Formula  Symmetry  Case  Theory  Result
Rb₅Te₂Cl₂  Cmce  -  r²SCAN+rVV10  fully spin-polarised energy range at the top of the valence band 0.66 eV; E_CBM(opposite spin) − E_CBM 1.08 eV
LiBa2Ag3Sb4  P-4m2  121Sb Mössbauer spectrum  r²SCAN+rVV10  ⟨δ⟩ relative to InSb -0.27 mm/s
YMn₂AlO₈B₂  Pc  -  r²SCAN+U  C44 84.4 GPa; C55 43.1 GPa; C66 39.3 GPa; C15 -2.2 GPa; C25 -1.8 GPa; C35 -17.9 GPa
Pb₃GeO₅  P2₁  -  r²SCAN shifted to the HSE06 gap  direct absorption onset at α = 1 μm⁻¹ 3.56 eV; calculated onset–gap separation (E_onset − E_gap) 0.26 eV; direct absorption onset at α = 10 μm⁻¹ 4.01 eV; coefficient of direct absorption for 589 nm light 0.00 per μm; maximum theoretical PV efficiency for a 0.5-micrometer-thick absorber (direct absorption only) 1.0 %
Ir₃MgSc₄  R3̄m  -  DFT (r2SCAN)  shear modulus μ 64.2 GPa; Young's modulus E 166 GPa; Poisson's ratio 0.30; ρ_calc 9.29 g/cc; hydrostatic bulk modulus 137 GPa; A_U 0.08
C₁₆H₁₂Cl₄N₂O₂  C2/c  -  r²SCAN+rVV10 shifted to the HSE06 gap  calculated onset–gap separation (E_onset − E_gap) 0.03 eV; direct absorption onset at α = 10 μm⁻¹ 2.81 eV; coefficient of direct absorption for 589 nm light 0.00 per μm; maximum theoretical PV efficiency for a 0.5-micrometer-thick absorber (direct absorption only) 11.8 %
Ni₄La₂Si₃P  P4mm  -  DFT (r2SCAN)  electronic DOS at the Fermi energy 0.59 per eV per atom
MoSnCrO₆  P4₂nm  -  r²SCAN+U  DOS effective mass m_d* of the conduction band 5.9 m0; effective density of states in the conduction band at room temperature 3.6e+20 cm^-3; energy of the next same-spin conduction band above the lowest conduction band 0.00 eV; ΔE from CBM to opposite-spin CBM 0.83 eV; effective hole mass 3.1 m0; hole DOS mass m_dh 5.2 m0
Ta₂K₃S₁₁  C2/c  -  r²SCAN+rVV10  average K Bader charge 0.85 e; average Ta Bader charge 2.08 e; average S Bader charge -0.61 e
TaSnS₂  P6̄m2  -  DFT (r2SCAN)  unscreened plasma frequency 4.37 eV; r.m.s. Fermi speed 7.93 ×10⁵ m/s; ρλ 23.2 ×10⁻¹⁶ Ω m²; minimum unscreened plasma frequency 2.42 eV; maximum Drude plasma frequency 5.08 eV; ρλ product along the best axis 17.8 ×10⁻¹⁶ Ω m²
Er(ClO4)3  P63/m  -  DFT (r2SCAN)  average Er Bader charge 2.41 e; average Cl Bader charge 3.47 e; average O Bader charge -1.07 e
C₁₅H₁₈O₃S  P2₁  -  r²SCAN+rVV10  electron m* (∥ b) 3.5 m0; m_e* (5° from a*) 11 m0; electron effective mass along a direction 5° from [001] 31 m0